cesium thulium lutetium oxide (Cs₂TmLuO₄) (space group P3̄m1, No. 164)
functional: r2SCAN shifted to the HSE06 gap
remark: 4f levels left out
direct absorption edge (α = 1 μm⁻¹): 4.46 eV
calculated optical absorption onset relative to E_g: 0.41 eV
direct absorption edge (α = 10 μm⁻¹): 5.75 eV
direct absorption coefficient at 589 nm: 0.00 per μm
theoretical maximum power conversion efficiency of a 0.5 μm thick solar cell from direct absorption: 0.0 %

mitscherlichite (K₂CuCl₄·2H₂O)
functional: DFT-r2SCAN
magnetisation μ_0M: 0.054 T

bismuth copper telluride (BiCu₂Te₂) (space group P6₃/mmc, No. 194)
functional: r2SCAN+rVV10
reflectivity for light of wavelength 450 nm: 63 %
reflectivity for light of wavelength 550 nm: 59 %
reflectivity for light of wavelength 633 nm: 59 %
reflectivity for light of wavelength 650 nm: 59 %

Mn₂NiPd₅ intermetallic (space group I4/mmm, No. 139)
functional: DFT-r2SCAN
real part of the dielectric function at 633 nm: 1.3
imaginary part of the dielectric function at 633 nm: 21